Q: What does a collision-limit estimate on ωB97M-V//PBE0-D3(BJ) give for the gas-phase reaction NbF5(AsH3) → NbF5 + AsH3 (remark: not checked against measurements; at the collision or kT/h limit)?
A: The log10 of an upper bound on the high-pressure rate constant in s⁻¹ (200 °C) is 13.0.

Task: estimate the r²SCAN+rVV10 result for a Pca2_1 ZrO₂ (111) slab in vacuum (5 cation layers) (polar axis c, with 1 × (3 O replaced by 2 N) on each face per 46 Å² cell) (remark: not checked against measurements; it may have no barrier to the lower form; only metastable).
Answer: polar displacement in the film's middle as a share of the bulk's (along the bulk's direction) 43 %, polar displacement of the cations relative to the anions in the film's middle (in-plane magnitude) 0.138 Å and polar displacement of the cations relative to the anions in the film's middle (toward the positive face) 0.036 Å

Q: What does r2SCAN meta-GGA give for an In atom (bonded to 5 O; to 6 O without the defect; 2.59 Å from the defect) at an O vacancy holding two H (charge +2; as one H on metal and a hydroxyl; the missing O was bonded to 4 In; nearest metals In at 2.0 Å, In at 2.1 Å, In at 2.4 Å, In at 2.6 Å and In at 3.5 Å) in a-InZnO (In:Zn = 1:1) (remark: not checked against measurements; a learned potential made the glass; without the cell's charged background, about 0.2 eV higher per unit of positive charge; with the core hole its sign may differ)?
A: The initial-state In 1s binding-energy shift (relative to its element's mean in the defect-free film) is -0.01 eV and the initial-state In 1s binding-energy shift (relative to the same atom without the defect) is 0.25 eV.

Q: What does HSE06 hybrid DFT give for C_O in a stack of (010)-oriented m-HfO₂ between (111)-oriented Pt electrodes (1.3 Å from the electrode's outer plane at interface 1, at a site bonded to 2 Hf + 1 Pt, 9.4×10¹³ per cm²) (remark: one site in one model; the defect moves or rebonds away from this site; run without spin)?
A: The number of Bader electrons that the electrode gains from the defect is 0.29 and the Bader charge of the C atom is -0.68 e.

Task: estimate the scalar-relativistic CCSD(T) result for the isolated neutral Br–Te diatomic system (lowest electronic state found, head-on collision, by centre-of-mass energy) (remark: not checked against measurements).
Answer: distance of closest approach (at 1 eV) 1.981 Å, distance of closest approach (at 3 eV) 1.894 Å, distance of closest approach (at 10 eV) 1.719 Å, distance of closest approach (at 30 eV) 1.492 Å, distance of closest approach (at 100 eV) 1.195 Å and distance of closest approach (at 300 eV) 0.930 Å

Q: What does DD-RSH-CAM give for a ruthenium atom occupying an aluminum lattice site in monoclinic ordered Ga₀.₁₂₅Al₀.₈₇₅N (Cm) (an ordered alloy, on the 4b site with 4 N neighbours at a mean 1.89 Å) (remark: less sure for a partly filled d or f shell)?
A: The transition level above valence band (0/-1) is 3.61 eV, the transition level below conduction band (0/-1) is 2.38 eV, the transition level above valence band (-1/-2) is 4.99 eV and the transition level below conduction band (-1/-2) is 0.99 eV.

Q: What does r²SCAN+rVV10 give for the reaction O-H* + Mo(PhEt)2 → O-Mo(PhEt)(PhEt·H)* (Mo(PhEt)2 = bis(ethylbenzene)molybdenum) at a full inhibitor layer of bis(dimethylamino)dimethylsilane (bound by SiMe2(NMe2)2 + H* → SiC4H12N* + C2H7N; 1.8 per nm²) on amorphous Al2O3 with 7.2 OH per nm² (1.11 nm² cell) (remark: not checked against measurements; a spectator ligand has slipped on or left its metal; one patch of a glass that a learned potential made; the slab has a lower form)?
A: The reaction energy (from the separated reactants to the adsorbed products) is 0.99 eV.

Q: What does rev-vdW-DF2 give for TiH(CH₃)Cl₂ on the γ-TiAl(110) surface terminated by Al?
A: The net Bader charge on the adsorbate is -1.71 e, the work function change on adsorption (one adsorbate per 1.37 nm²) is 0.15 eV and the highest harmonic wavenumber of the adsorbate is 3015 cm-1.